* MgNH in P6/m, Al-for-Mg substitution, 6k position, fractional coordinates 0.13, 0.72, 0.5: r²SCAN with HSE06 band edges donor level (+1/0) above E_v 3.39 eV, donor level (+1/0) below E_c 0.12 eV